DFT results

Calculations on Cu2ZnSnSe2Te2 in P1 (P1 order with 50% unlike pairs) with SG4 yield a density of states within about 0.4 eV of the Fermi level of 0.328 states/eV per atom.

With DFT (PBEsol), we obtain for AlCr<sub>3</sub>Y<sub>2</sub> in R-3m, rhombohedral a density of states within about 0.4 eV of the Fermi level of 1.368 states/eV per atom.

Calculations on Ti<sub>2</sub>HfN<sub>3</sub> in C2/m, monoclinic (under biaxial strain of -0.5% in the (010) plane) with DFT (PBEsol) yield a density of states within about 0.4 eV of the Fermi level of 0.381 states/eV per atom, an energy relative to the unstrained cell of 1.122 meV/atom and a mean in-plane stress, positive in tension of -3.469 GPa.

Calculations on Bi<sub>3</sub>La<sub>5</sub> in P6<sub>3</sub>/mcm, hexagonal with DFT (PBEsol) yield a density of states within about 0.4 eV of the Fermi level of 1.052 states/eV per atom.

With SG4, we obtain for TiCuN<sub>2</sub> in Pnma, orthorhombic a density of states within about 0.4 eV of the Fermi level of 0.292 states/eV per atom.

Calculations on VNb<sub>2</sub>N<sub>3</sub> in Cm, monoclinic (+1.2% uniaxial deformation along [100]) with TPSS yield a density of states within about 0.4 eV of the Fermi level of 0.282 states/eV per atom.

With HSE06 hybrid DFT, we obtain for Cu<sub>2</sub>AgCo<sub>9</sub> in P-1, triclinic (-1.5% equibiaxial strain in (001), other strain components zero) a density of states within about 0.4 eV of the Fermi level of 0.294 states/eV per atom, a spin polarisation near the Fermi level of -28.44 %, a largest spin moment on one atom of 2.196 μB, an energy relative to the unstrained cell of 5.299 meV/atom and a mean in-plane stress, positive in tension of -4.663 GPa.

Calculations on AuPd<sub>6</sub>Fe<sub>2</sub> in Fmmm, orthorhombic (magnetic moments reversed on every other (110) plane) with r2SCAN meta-GGA yield a density of states within about 0.4 eV of the Fermi level of 0.737 states/eV per atom and a largest spin moment on one atom of 3.440 μB.

Calculations on BaPdGa in P21/c with DFT (PBEsol) yield a density of states within about 0.4 eV of the Fermi level of 0.633 states/eV per atom, a shear modulus (Hill average) of 12.71 GPa, a Young's modulus (Hill average) of 33.71 GPa, a Poisson's ratio (Hill average) of 0.326, a longitudinal speed of sound in a polycrystal of 2.714 km/s and a transverse speed of sound in a polycrystal of 1.380 km/s.

With HSE06 hybrid DFT, we obtain for Ni<sub>7</sub>Pd<sub>5</sub> in Cmmm, orthorhombic (lattice fixed to that of Co<sub>5</sub>Ni<sub>7</sub>) (remark: doubtful: the cell isn't fully relaxed) a density of states within about 0.4 eV of the Fermi level of 0.333 states/eV per atom, a spin polarisation near the Fermi level of -30.37 % and a largest spin moment on one atom of 1.264 μB.

Calculations on Fe<sub>4</sub>ZrHf<sub>3</sub> in I4/mmm, tetragonal (I4/mmm ordering, 50% unlike pairs) with LAK yield a density of states within about 0.4 eV of the Fermi level of 0.239 states/eV per atom.

Calculations on AgMn<sub>3</sub>Ti<sub>8</sub> in P4/mmm, tetragonal with DFT-LDA yield a density of states within about 0.4 eV of the Fermi level of 1.233 states/eV per atom.

With DFT-LDA, we obtain for Sn3Ge2Si in P3m1 a density of states within about 0.4 eV of the Fermi level of 0.140 states/eV per atom.

With DFT (PBEsol), we obtain for Co<sub>4</sub>Mg<sub>4</sub>CaSr<sub>2</sub>BaGe<sub>8</sub> in I4/mmm, tetragonal a density of states within about 0.4 eV of the Fermi level of 0.604 states/eV per atom.

Calculations on C16H8Br8GaS4Se8 in C2/c (+1% uniaxial strain along [001], other dimensions held) with r2SCAN+D3(BJ) yield a density of states within about 0.4 eV of the Fermi level of 0.068 states/eV per atom.

Calculations on PdTcO<sub>4</sub> in P2<sub>1</sub>/c, monoclinic with SOGGA11 (remark: doubtful: a missing or small moment may come from starting with too little spin, or none) yield a density of states within about 0.4 eV of the Fermi level of 0.541 states/eV per atom.